Computed values

## Li₂MgAg (Fm-3m)
r2SCAN results
magnetic moment per atom: 0.0 μB per atom

## Na₂Li₂Ca₈BiSb₃O₄ (Pmmm)
r2SCAN+rVV10 results
V/N: 20 Å3/atom